First-principles data

## Hf3ZrO8 (#121), +1% [001] uniaxial strain
DFT (PBEsol) results
me*: 0.84 m_0

## Al3PAs2 (#156)
GW (G₀W₀@PBE) results
calculated smallest valence-to-conduction band gap at the same k-point: 3.037 eV

## Cd2SeTe (#115)
r2SCAN meta-GGA results
vt (polycrystal): 1.612 km/s
θD^el: 170.1 K

## Ag2BiAsO6 (#146)
DFT-LDA results
volume: 12.7 Å^3/atom